Simulation summary

With r2SCAN+rVV10 shifted to the HSE06 gap, we obtain for CdZnSe2 [Cm, monoclinic] a computed onset above band gap of 0.07 eV, an onset of direct absorption at 10 per μm of 3.23 eV, a direct absorption at 589 nm of 3.3 per μm and an efficiency of an ideal solar cell 0.5 μm thick by direct absorption of 23.5 %. With r2SCAN+rVV10 shifted to the HSE06 gap, we obtain for RbIn5Br6 [C2/m, monoclinic] a computed onset above band gap of 0.10 eV, an onset of direct absorption at 10 per μm of 2.96 eV, a direct absorption at 589 nm of 0.00 per μm and an efficiency of an ideal solar cell 0.5 μm thick by direct absorption of 16.9 %. Calculations on PaOI [R-3m] with r2SCAN+rVV10 shifted to the HSE06 gap yield a computed onset above band gap of 0.05 eV, an onset of direct absorption at 10 per μm of 0.88 eV, a direct absorption at 589 nm of 34 per μm and an efficiency of an ideal solar cell 0.5 μm thick by direct absorption of 23.2 %. Calculations on FePdBr5 [C2/c, monoclinic] with r2SCAN+U+rVV10 shifted to the HSE06 gap yield a computed onset above band gap of 0.26 eV, an onset of direct absorption at 10 per μm of 2.23 eV, a direct absorption at 589 nm of 5.6 per μm and an efficiency of an ideal solar cell 0.5 μm thick by direct absorption of 24.4 %. Calculations on Fr3KSe2 [P-4m2, tetragonal] with r2SCAN+rVV10 shifted to the HSE06 gap yield a computed onset above band gap of 0.72 eV, an onset of direct absorption at 10 per μm of 3.41 eV, a direct absorption at 589 nm of 0.00 per μm and an efficiency of an ideal solar cell 0.5 μm thick by direct absorption of 5.7 %. Calculations on Bi4As2Se3 [P-3m1] with r2SCAN+rVV10 shifted to the HSE06 gap yield a computed onset above band gap of 0.32 eV, an onset of direct absorption at 10 per μm of 1.20 eV, a direct absorption at 589 nm of 130 per μm and an efficiency of an ideal solar cell 0.5 μm thick by direct absorption of 16.5 %. Calculations on CuMn5(PO4)4 [P2_1, monoclinic] with r2SCAN+U shifted to the HSE06 gap yield a computed onset above band gap of 0.18 eV, an onset of direct absorption at 10 per μm of 6.92 eV, a direct absorption at 589 nm of 0.00 per μm and an efficiency of an ideal solar cell 0.5 μm thick by direct absorption of 15.5 %. With r2SCAN+rVV10 shifted to the HSE06 gap, we obtain for CsRb2Ge2Br7 [C2/m] a computed onset above band gap of 0.01 eV, an onset of direct absorption at 10 per μm of 2.35 eV, a direct absorption at 589 nm of 6.0 per μm and an efficiency of an ideal solar cell 0.5 μm thick by direct absorption of 30.0 %.